According to r²SCAN, cubic InP (indium(III) phosphide) (F-43m, #216) (under (001)[100] shear, all other stress components relaxed) (remark: past the peak, where the crystal may have given way) has a relative change in shear-plane spacing at 30.6% shear strain of 12.5 %.

According to r²SCAN, tetragonal WSi₂ (tungsten disilicide) (I4/mmm, #139) (C11b structure, equibiaxial tension in the (100) plane, out-of-plane stress relaxed) (remark: past the first instability in r2SCAN) has an out-of-plane strain at 10% biaxial strain of -4.9 %, an out-of-plane strain at 11.4% biaxial strain of -5.9 %, an out-of-plane strain at 12% biaxial strain of -6.3 %, an out-of-plane strain at 13% biaxial strain of -7.3 % and an out-of-plane strain at 14% biaxial strain of -9.7 %.